According to HSE06, W interstitial migration in cubic scandium sesquioxide in Ia-3 (path: the lowest for long-range travel, charge +2) (remark: the supercell may bias an open shell's anisotropy; not checked against measurements) has a lowest principal value of the elastic dipole difference, saddle point minus orientation-averaged ground state (positive = expansive) of -14.3 eV, a second-largest eigenvalue of the migration dipole tensor P_sad − ⟨Pgs⟩, ground state averaged over its orientations, positive sign for dilation of 0.8 eV and a largest principal value of the saddle-point elastic dipole tensor relative to the orientationally averaged ground-state dipole tensor (positive for lattice expansion) of 7.7 eV.
At the rev-vdW-DF2 level, the reaction Ru(Me-amd)2(CO)2* → Ru(Me-amd)2(CO)* + CO* on Ru(0001) precovered with 5.7 CO per nm² (1.59 nm² cell, Me-amd: N,N'-dimethylacetamidinate) (remark: this method missed its lab check on clean surfaces' barriers; the clean surface was searched harder than the layer) shows a change in transition-state energy from the clean surface, with both energies relative to the gas of 0.27 eV.
According to PBEsol, the band of the rock of CH3 bonded to N (mixed with the antisymmetric N-C stretch of CH3 bonded to N; the 2nd highest in wavenumber of 3 such; 8 modes per cell) at the reacting site after the step Zn-O-H* + Hf(NMe2)4 → Zn-O-Hf(NMe2)3* + HNMe2 (earlier: ZnMe2 binds at O-H and loses Me as CH4, then H2O replaces the grafted group's Me with OH, releasing CH4) on (101) surface of α-cristobalite SiO2 with 4.9 Q³ silanols/nm² (in-plane cell area of 1.6 nm²) (remark: not checked against measurements; the product may have lower forms) has an IR intensity per cell with the field normal to the surface of 14 km/mol.
At the optB88-vdW//rev-vdW-DF2 level, the cleavage of AlH2I* into AlH2* and I* on the Al/Cu-terminated (101) surface of θ-phase CuAl2 (remark: the same calculation in rev-vdW-DF2 missed its lab check; the saddle has no imaginary mode on a rigid slab) shows an energy barrier for the surface reaction from the adsorbed initial state of 0.04 eV and a transition-state energy relative to the gas-phase reactant of -1.54 eV.